First-principles data

Calculations on ordered Co$_2$Si$_{0.25}$Ge$_{0.75}$ in P$\bar{6}$m2 with WC yield a calculated band gap of 0.00 eV.
With r²SCAN, we obtain for TaWC2 in P3m1 (-2.4% uniaxial strain along [1-100]) a volume of 13.3 Å³ per atom.
With PBE, we obtain for hafnium chromium antimonide (HfCrSb$_2$) in P$\bar{3}$m1 (remark: not the ground state) a magnetic moment of 0.68 μB per atom.
With PBEsol, we obtain for Mn$_2$NCl in P3m1 a calculated band gap of 0.00 eV.
With PBEsol, we obtain for ordered InGa$_{0.5}$Al$_{0.5}$Se$_3$ in P$\bar{6}$m2 (under 1 GPa pressure) a change in volume of -1.469 %.
Calculations on ordered Mg$_{0.25}$Cd$_{0.25}$Hg$_{0.5}$Se in Pmm2 with HSE06@PBE yield a calculated smallest direct gap of 1.001 eV.
With SevenNet-l3i5+D3(BJ) (machine-learned potential), we obtain for ordered Mg$_{0.75}$Zn$_{0.25}$O in Pm$\bar{3}$m a volume of 9.5 Å³ per atom.
With SevenNet-l3i5 (machine-learned potential), we obtain for HfGeSi$_2$O$_8$ in Imm2 (under 5 GPa pressure) a volume of 9.4 Å³ per atom.
Calculations on AsBiO$_4$ in Cmcm with WC yield a hole mass (harmonic mean over directions) of 0.595 m_e.
With PBEsol, we obtain for a 2D sheet of CdSeMoO$_6$ (in-plane strain: +1%, biaxial) an ionization energy of 8.45 eV.
Calculations on CrFeZnIn in P4mm with SevenNet-0 (machine-learned potential) yield a formation energy of 0.21 eV per atom.
Calculations on wurtzite magnesium telluride in P6$_3$mc (biaxially strained by -1% in the (0001) plane) with PBE (remark: without LO-TO splitting) yield a highest zone-center phonon of 259 cm⁻¹.